Simulation summary

compound, symmetry, system, functional, remark, result
isolated neutral He–As atom pair, -, "zero of energy at infinitely separated atoms, lowest electronic state obtained", scalar-relativistic MP2, not checked against measurements, interaction energy at a separation of 1.3 Å 4.706 eV; interaction energy at a separation of 1.4 Å 3.712 eV; interaction energy at a separation of 1.5 Å 3.095 eV; interaction energy at a separation of 1.6 Å 2.705 eV; interaction energy at a separation of 1.8 Å 1.840 eV; interaction energy at a separation of 2 Å 1.029 eV
elementary step Si3H8* → SiH3SiH2* + SiH3* over silicon-terminated ZrSi2(021) indexed with c < a < b, -, -, rev-vdW-DF2, not checked against measurements; a pose with a barely broken bond is lower, ΔE_rxn (species adsorbed separately) -1.77 eV
the reaction Ru(PhEt)(chd)* → Ru(cyclo[C(CHCH3)CHCHCHCHCH])(chd)* + H* on Ru(0001) precovered with 3.8 NH per nm², -, "1.59 nm² cell, PhEt: ethylbenzene, chd: 1,3-cyclohexadiene", r2SCAN+rVV10//rev-vdW-DF2, the same calculation in rev-vdW-DF2 missed its lab check on clean surfaces' barriers, "forward activation barrier from the adsorbed reactant 0.43 eV; transition-state energy relative to that on the clean surface, both referenced to the gas phase 0.80 eV"
gas-phase reaction ZrF2(OH)2 → ZrF(OH)2 + F, -, -, CCSD(T)//PBE0-D3(BJ), not checked against measurements, "bond dissociation enthalpy, ΔH_298 646.4 kJ mol⁻¹"
α-cristobalite SiO2(101) with a single-silanol density of 4.9 nm⁻², -, "band of the antisymmetric Si-O stretch of O bonded to two Si (one mode per cell) at the reacting site after the step O-H* + SiPh(OMe)3 → O-SiPh(OMe)2* + MeOH, slab model with a cell area of 1.6 nm²", rev-vdW-DF2, not checked against measurements; the product may have lower forms, out-of-plane IR intensity per cell 160 km/mol
In2O3 in the amorphous state, -, metal with a share of the trapped electrons at an O vacancy holding one H (charge -1; with two electrons trapped on metals), HSE06 ΔSCF on r2SCAN geometries, not checked against measurements; a learned potential made the glass; most sites may ionize in a larger cell; some sites include a lasting rearrangement of the glass; most sites are probably less stable than at charge +1, "In 3d XPS BE shift variability between sites where the probed atom is In (1 SD, n = 5) 0.24 eV"
gaseous HfF4(thf), -, name: tetrafluoro(tetrahydrofuran)hafnium, binary-encounter-Bethe (BEB) theory on Hartree-Fock orbitals with an ωB97M-V threshold, not checked against measurements; Hartree-Fock's electronic state may differ from DFT's, ionization rate constant Kiz for Maxwellian electrons at Te = 2 eV 8.1e-17 m³/s; ionization rate constant Kiz for Maxwellian electrons at Te = 3 eV 1e-15 m³/s; ionization rate constant Kiz for Maxwellian electrons at Te = 5 eV 1e-14 m³/s; ionization rate constant Kiz for Maxwellian electrons at Te = 10 eV 7.8e-14 m³/s
gas-phase atomization of SF to S + F, -, -, ωB97M-V//ωB97X-D3(BJ), not checked against measurements, BDE at 0 K 3.75 eV
the gas-phase reaction HfCl(NMe2)3 → HfCl(NMe2)2 + NMe2, -, -, ωB97M-V//PBE0-D3(BJ), not checked against measurements, "bond dissociation enthalpy, ΔH_298 402.8 kJ mol⁻¹; ΔG_rxn at 298 K and 1 bar 343 kJ mol⁻¹; ΔG_rxn at 500 K and 1 bar 302 kJ mol⁻¹; ΔG_rxn at 700 K and 1 bar 262 kJ mol⁻¹"
otherwise H-covered 4H-SiC(000-1) with bilayer steps, -, "reaction SiH3CH3(g) → SiH2CH3* + H* (dissociative adsorption) at two neighbouring atoms of a step's edge (bare Si and bare Si), 2.62 nm² cell", transition-state theory on rev-vdW-DF2//r2SCAN+rVV10, r2SCAN+rVV10 missed its lab check on barriers; a barrierless path may exist; a spin crossing wasn't calculated; a structure isn't fully relaxed; its electronic state is in doubt, "lg(r/s⁻¹) per free surface site, gas → TS, 1 Torr, 1100 °C 3.6; lg(r/s⁻¹) per free surface site, gas → TS, 1 Torr, 1350 °C 3.5; lg(r/s⁻¹) per free surface site, gas → TS, 1 Torr, 1600 °C 3.5"
the reaction SiH2* → SiH* + H* on Si-terminated TaSi2(10-12), -, -, harmonic transition-state theory on RPBE//rev-vdW-DF2, -, "log10 of the forward rate constant in s⁻¹ at 200 °C 13.0; log10 of the forward rate constant in s⁻¹ at 300 °C 13.1; log10 of the forward rate constant in s⁻¹ at 400 °C 13.1; log10 of the reverse rate coefficient in s⁻¹ per surface site at 300 °C, for unit coverages of the reacting species 11.2"
Ni2Si, Pnma, "free-standing 0.18 nm thick (010) film, 1 atomic layer", DFT (r2SCAN), "this method missed its lab check on elements' work functions; magnetic here, unlike the bulk, perhaps spuriously", workfunction ϕ 5.19 eV
amorphous InGaZnO4, -, "O atom (bonded to 1 In, 1 Ga and 2 Zn; 2.75 Å from the defect) at interstitial H (charge +1; as a hydroxyl; nearest metals Ga at 2.5 Å, Zn at 2.5 Å, Zn at 2.7 Å, Ga at 2.8 Å and Ga at 3.0 Å)", DFT (r2SCAN), such values missed their lab check; a learned potential made the glass; includes a lasting rearrangement of the glass, electric quadrupole coupling constant C_Q of the O-17 nucleus -2.55 MHz; η (EFG) 0.80
Al, Fm-3m, "fluorine interstitial at a coherent twin boundary (CTB) lying on (111), relative to the most stable bulk site", r2SCAN (VASP), not checked against measurements, site energy at 0.0 Å from the fault center with 3 Al neighbors 0.169 eV; site energy at 1.7 Å from the fault center with 4 Al neighbors -0.024 eV; site energy at 2.9 Å from the fault center with 4 Al neighbors -0.012 eV; site energy at 4.1 Å from the fault center with 4 Al neighbors -0.018 eV
Mn substituting for Si at the (112)[1-10] symmetric tilt grain boundary in C11b MoSi2, -, 1.22 solute atoms per nm², DFT (r2SCAN), the functionals differ on the solute's moment, local magnetic moment on the Mn solute 3.49 μB
aqueous cleavage of the Si-O bond of SiF2-O in the ring SiF2O(SiH2O)4 (a cluster model of SiO2) by OH⁻, -, "with 3 extra explicit water molecules and 1 M etchant, via an associative route", LC-ωPBE-D3(BJ)/SMD//B3LYP-D4, this method missed its lab check; the change with temperature is unreliable, "log₁₀(k_TST/s⁻¹) per bond (80 °C, [etchant] = 1 M) 3.1"